Computed values

Task: estimate the PBEsol result for Y4HfRh5 (P4/mmm, No. 123).
Answer: lowest optical phonon frequency at Γ (imaginary shown as negative) 38.36 cm^-1

Q: What does LDA give for a (101)-oriented BaY2O2 surface (I4/mmm, No. 139) (film thickness 7.7 Å)?
A: The density of electronic states g(E) within roughly 0.2 eV on either side of the Fermi level is 0.664 states/eV per atom.

Q: What does r2SCAN give for Mo on the Re site (Mo_Re) (site 2 of 3) in Cs4Re6Se13 (C2/c, No. 15) (sublattice concentration 1/12)?
A: The calculated widest band gap in the vicinity of the Fermi level is 1.308 eV and the calculated highest occupied to lowest unoccupied eigenvalue gap is 0.000 eV.

Q: What does rVV10 give for Sc8Si (I4/mmm, No. 139)?
A: The density of electronic states g(E) within roughly 0.4 eV on either side of the Fermi level is 1.619 states/eV per atom.